compound & space group & method & remark & result \\
\hline
K2TeCl4 & I4/mmm & r²SCAN & - & average volume per atom 31 Å3/atom \\
cubic Al$_3$Zr & - & PET-OMAD-S (machine-learned potential) & without LO-TO splitting & highest Γ-point phonon frequency 313 1/cm \\